First-principles data

crystal, symmetry, system, theory, remark, result, experiment
Ti2FeRh2CuAl2, No. 115, "neutral titanium antisite on the rhodium site (site 1 of 2), 32-atom cell", r2SCAN meta-GGA, -, DOS near E_F (about ±0.4 eV) 0.435 states/eV per atom; spin polarisation in the vicinity of the Fermi level -11.96 %; net μ_spin per cell 3.165 μ_B; highest spin moment of any atom 1.347 μ_B, -
Ba2In3Ga4Sn, No. 115, "neutral gallium-site vacancy (site 3 of 3), 30-atom cell, from the pure elements", PET-OMat-S (machine-learned potential), -, formation enthalpy 0.6 eV, -
Nb2VCr, Cmmm, -, r2SCAN meta-GGA, -, average volume per atom 15 Å3/atom, -
YAg9Bi2, No. 2, "neutral silver-site vacancy (site 3 of 3), 36-atom cell, from the pure elements", HSE06 hybrid DFT, doubtful: it includes the strain energy of another functional's geometry, formation enthalpy 0.5 eV, -
YNi2GeP, I4mm, -, r2SCAN meta-GGA, -, DOS near E_F (about ±0.4 eV) 0.491 states/eV per atom, -
Ru4FeIr4(101) slab, No. 139, 3.4 Å film, PBEsol+DMFT, -, largest lasting magnetic moment of any d shell in the paramagnetic regime 2.577 μ_B; maximum instantaneous local moment of a d shell 2.817 μ_B, -
NbAu2, No. 191, "tin replacing gold, 1 in 18", r2SCAN meta-GGA, -, DOS near E_F (about ±0.4 eV) 0.560 states/eV per atom, -
TiWRu3Co3, P-4m2, "Zr substituting for Ti, 1 in 4", OFR2, doubtful: it includes the strain energy of another functional's geometry, energy of substitution 0.4 eV, -
BaOsCoO6, No. 149, "neutral cobalt interstitial, 27-atom cell", HISS, -, calculated width of the largest electronic gap close to E_F 2.576 eV; calculated ε(lowest unoccupied) − ε(highest occupied) 2.576 eV; net μ_spin per cell 0.000 μ_B; highest spin moment of any atom 0.030 μ_B, -
SrLaRh2N2, No. 115, "carbon replacing nitrogen, 1 in 8", MACE-MPA-0 (machine-learned potential), -, energy of substitution 0.9 eV, -
Zr3MoRu2Si3, Cm, "neutral Si-on-Ru antisite, 27-atom cell", HISS, -, DOS near E_F (about ±0.4 eV) 0.244 states/eV per atom, -
Co2AgCu(100) slab, No. 139, 7.1 Å film, HSE06 hybrid DFT, -, DOS near E_F (about ±0.2 eV) 0.328 states/eV per atom; spin polarisation in the vicinity of the Fermi level -31.05 %, -
CsTiTe2(001) slab, No. 15, 11.8 Å film, BEEF-vdW, -, EA 4.1 eV, -
Li2IrI6, No. 162, -, rVV10, -, average volume per atom 32 Å3/atom, -
GaP(001) slab, No. 136, 7.7 Å film, HSE12s, -, ionisation energy 6.0 eV, GaP (F-43m): ionisation energy 6.01 eV
SrMnPdAs2, I-4m2, -, GGA-PBEsol, -, E_f -0.7 eV atom⁻¹, -